ordered BaGe0.5Si0.5N2 [I-4, #82] / RPA@r2SCAN / formation energy -0.88 eV per atom
CsKPdO2 [C2/m] / HSE / volume per atom 19.1 Å3/atom
La2TeSeCl2 [Pmm2, #25] / SevenNet-0+D3(BJ) (machine-learned potential) / volume per atom 32.9 Å3/atom
Mn3ZnC [Pm-3m, #221], biaxial ε_∥ = +1.2%, (110) plane / HSE / DOS near E_F (about ±0.2 eV) 0.133 states/eV per atom / spin polarization near E_F 32.61 % / maximum spin magnetic moment on a single atom 3.707 μ_B / strain energy 3.170 meV per atom / average in-plane stress (σ_xx + σ_yy)/2 (tensile > 0) 2.922 GPa; vs expt.: unstrained Mn3ZnC (cubic, Pm-3m): ordered moment = 1.6 μB (for Mn, ferromagnetic cubic phase, between 233 K and 380 K)
ordered Sn0.5Ge0.5O2 [Cmmm, #65] / r²SCAN / volume per atom 10.7 Å3/atom
Au3PS4 [Pmn21] / optB88-vdW (remark: doubtful: it includes the strain energy of another functional's geometry) / formation energy -0.06 eV per atom
VInF3 [Pm-3m] / HSE / computed bandgap energy 2.31 eV
SrCuGe [I4_1md, #109] / GGA-PBEsol / volume per atom 22.2 Å3/atom
IrRu [Pmma, #51] / GGA-PBEsol / aggregate compressional wave velocity V_P 5.871 km s⁻¹ / transverse wave speed c_T in a polycrystalline solid 3.182 km s⁻¹ / Θ_D (elastic) 441.9 K
SbAlPAs [R3m, #160] / r²SCAN / formation energy -0.09 eV per atom
Gd3C [Immm, #71] / r²SCAN / DOS near E_F (about ±0.2 eV) 0.760 states/eV per atom / ⟨v_F⟩ 3.279 10⁵ m/s / spin polarization near E_F 19.33 % / polycrystalline shear modulus in the Voigt-Reuss-Hill approximation 16.04 GPa / Young's modulus (Voigt–Reuss–Hill average) 43.67 GPa / maximum spin magnetic moment on a single atom 7.268 μ_B
NaLiSO4 [I-4, #82] / DFT-LDA / lowest q = 0 optical phonon frequency ν_opt (minus sign if imaginary) 87.08 1/cm
La2Rh3Ge [R-3m, #166], biaxial ε_∥ = -1.5%, (0001) plane / GGA-PBEsol / DOS near E_F (about ±0.2 eV) 0.541 states/eV per atom / strain energy 5.822 meV per atom / average in-plane stress (σ_xx + σ_yy)/2 (tensile > 0) -3.378 GPa
Cs2LiBiBr6 [Fm-3m] / GGA-PBEsol / computed bandgap energy 2.82 eV
BaSrScNbO6 [Cm, #8], biaxial ε_∥ = +1%, (001) plane / GW (G0W0@HSE06) / computed bandgap energy 4.86 eV
YAl2InO6 [R-3] / HSE / computed smallest direct gap 5.680 eV